We ran PBEsol on ordered Sc₀.₅In₀.₅N in #166 (at 8 GPa) and found that its change in volume is -3.681 %.